First-principles data

Formula; Symmetry; System; Theory; Remark; Q_eff for Ru vacancy-mediated diffusion, ∥ b, 300 °C (E_f + Em) [eV]; Q_eff for Si vacancy-mediated diffusion, ∥ b, 300 °C (E_f + Em) [eV]; Effective activation energy for diffusion via Ru interstitials along the b axis at 300 °C (formation + migration) [eV]
Ru2 Si1; Pnma; Si-rich by 0.2 at.%; PBEsol + dilute-defect thermodynamics; the same calculation in r2SCAN missed its lab check on diffusion in compounds; 2.91; 5.07; 5.17